Calculated properties

Compound & System & Theory & Remark & Intensity-weighted harmonic frequency ΣI_iω_i/ΣI_i [cm^-1] & Harmonic band position after H → D exchange [cm^-1] \\
\hline
low-cristobalite SiO2(101) (single-silanol coverage: 4.9 nm⁻²) & band of the rock of CH3 bonded to N (mixed with the antisymmetric N-C stretch of CH3 bonded to N; the lower in wavenumber of 2 such; 10 modes per cell) at the reacting site after the step Al-O-H* + Hf(NMe2)4 → Al-O-Hf(NMe2)3* + HNMe2 (earlier: AlMe3 monomer binds at O-H and loses Me as CH4, then H2O replaces the grafted group's Me with OH, releasing CH4 (twice)), cell area 1.6 nm² & r²SCAN+rVV10 & such values missed their lab check in r2SCAN+rVV10; the product may have lower forms & 1128 & 889 \\